Computed values

When Ti3Te (P21/m) is calculated with r2SCAN meta-GGA, the maximum spin moment within an atomic sphere is 0.47 μB. When FePa(PO4)2 (P-1) is calculated with r2SCAN+U, the maximum spin moment within an atomic sphere is 3.51 μB. When ZrFeAl5 (P4/mmm) is calculated with r2SCAN meta-GGA, the maximum spin moment within an atomic sphere is 1.29 μB. We ran r2SCAN meta-GGA on V5MoMn4 (P4/mmm) and found that its maximum spin moment within an atomic sphere is 2.71 μB.